We ran HSE06 on r2SCAN geometries on an O atom (bonded to 2 Ga and 1 Zn; 3.39 Å from the defect) at an O vacancy holding two H (charge +2; as one H on metal and a hydroxyl; the missing O was bonded to 3 In and 1 Zn; nearest metals In at 2.0 Å, In at 2.3 Å, In at 2.4 Å, Zn at 2.4 Å and Zn at 3.0 Å) in amorphous InGaZnO4 (remark: such values missed their lab check; a learned potential made the glass) and found that its ¹⁷O quadrupolar coupling constant C_Q is 4.76 MHz.